Simulation summary

Within ωB97M-V//r2SCAN+rVV10, octafluorocyclobutane adsorbed on a free monolayer of WS2 (coverage 0.72 per nm², intact) (remark: not checked against measurements) is found to have an E$_{ad}$ (negative values indicate attraction to the surface) of -0.38 eV.

Ce at the Sr position (CeSr) in Aurivillius-phase SrBi$_2$Ta$_2$O$_9$ in No. 36 was studied in HSE06 (remark: a further charge may be stable; not checked against measurements), where its upper limit of the stable charge-state range equals 2 e and its lowest stable defect charge state equals 0.00 e.